Computed values

r2SCAN+rVV10 run on SiO2 (amorphous, surface OH: 4.1 nm⁻²), band of the O-H stretch of weakly hydrogen-bonded OH bonded to Si (one mode per cell) at the reacting site before the step O-H* + O-HfI3* → (O)2HfI2* + HI (earlier: HfI4 binds at O-H and loses I as HI), 1.5 nm² surface cell (remark: such values missed their lab check in r2SCAN+rVV10; one small patch, and a learned potential made the glass) finished: harmonic wavenumber = 3652 cm-1, harmonic wavenumber with D in place of H = 2660 cm-1
r2SCAN+rVV10 run on NH2/NH-terminated β-Si3N4(0001) (6.0 NH2 nm⁻², 6.0 NH nm⁻²), band of the twist of NH2 bonded to Hf and Si (mixed with the rock of NH2 bonded to Si; the higher in wavenumber of 2 such; one mode per cell) at the reacting site after the step N-H* + N-Hf(NH2)3* → (N)2Hf(NH2)2* + NH3 (earlier: HfCl4 binds at N-H and loses Cl as HCl, then NH3 replaces the grafted group's Cl with NH2, releasing HCl (three times)), 1.5 nm² surface cell (remark: such values missed their lab check in r2SCAN+rVV10; the product may have lower forms) finished: harmonic wavenumber = 967 cm-1, harmonic wavenumber with D in place of H = 761 cm-1
RPBE at r2SCAN's lattice run on gallium mononitride, complex formed by a Be-for-Ga substitution and an As-for-N substitution, charge +1, Cs symmetry, local vibrational mode: the highest of 7 (remark: the structure may be metastable in r2SCAN; the structure changed as it relaxed; may lie within the host's longitudinal optical band) finished: harmonic wavenumber = 794 cm-1
PBEsol run on hydroxylated monoclinic HfO2(-111) with terminal and bridging OH densities of 2.3 and 2.3 nm⁻² respectively, band of the symmetric C-H stretch of CH2 bonded to two C (one mode per cell) at the reacting site after the step O-H* + Ru(EtCp)(dmpd) → O-Ru(EtCp)* + Hdmpd (dmpd = 2,4-dimethylpentadienyl), 1.3 nm² surface cell (remark: such values missed their lab check in r2SCAN+rVV10; the product may have lower forms) finished: harmonic wavenumber = 2927 cm-1
r2SCAN+rVV10 run on clean Si(001)-2×1, band of the scissor of AsH2 bonded to Si (one mode per cell) at the reacting site after the step AsH3(g) → AsH2* + H* (at the two atoms of one dimer (bare Si and bare Sn)), 2.4 nm² cell (remark: the product may have lower forms) finished: harmonic wavenumber = 967 cm-1, harmonic wavenumber with D in place of H = 688 cm-1